Calculated properties

When diffusion of the Si self-interstitial along the metastable form of the coincidence interface of C54 TiSi2(001) with N-terminated wurtzite AlN(000-1) (surface cells 4:9, twist θ = 0.1°, ε(AlN) = 2.5% and 1.9%, a < b < c) is calculated with RPBE (remark: the same calculation in r2SCAN missed its lab check; an idealized interface; the defect's lowest form includes an antisite, and might come apart; the clean interface may be only metastable), the segregation energy relative to the same defect in bulk TiSi₂ (negative = favourable) is -2.14 eV.